{"compound": "cobalt platinum titanium germanide (Co₂Pt₂TiGe)", "space_group": "P6̄m2", "method": "MACE-MPA-0 (machine-learned potential)", "volume per atom [Å³/atom]": 14.2}
{"compound": "Gd-Ru-Ga compound GdRu₄Ga₈", "space_group": "I4/mmm", "system": "under biaxial strain of +3% in the (001) plane", "method": "GGA-PBEsol", "magnetization M [Bohr magnetons per atom]": 0.44}
{"compound": "hafnium niobium nitride (Hf₅Nb₃N₈)", "space_group": "P2/m", "method": "GGA-PBEsol", "density of electronic states g(E) within roughly 0.4 eV on either side of the Fermi level [states/eV per atom]": 0.319}
{"compound": "ordered Ga₀.₅Al₀.₅Sb", "space_group": "P3m1", "system": "at a pressure of 20 GPa", "method": "GW (G₀W₀@LDA)", "calculated energy band gap [eV]": 0.91}
{"compound": "Ba-Pt-Sn compound BaPtSn", "space_group": "P6̄m2", "method": "GGA-PBE", "volume per atom [Å³/atom]": 30.4}
{"compound": "bismuth iron aluminum oxide (Bi₂FeAlO₆)", "space_group": "R3", "system": "(112̄0)-plane biaxial strain: +2.4%, cell clamped out of plane", "method": "revTPSS", "largest single-site spin moment (m_max) [μB]": 3.985}
{"compound": "InGa₃N₃Sb", "space_group": "P3m1", "system": "under biaxial strain of -0.8% in the (0001) plane", "method": "GFN1-xTB (tight binding)", "ΔE vs. the undeformed cell [meV per atom]": 1.069, "direction-averaged in-plane stress σip (positive for tension) [GPa]": -1.625}
{"compound": "BiGaS₂Te", "space_group": "Imm2", "method": "r²SCAN", "electron effective mass m* [m_e]": 0.79}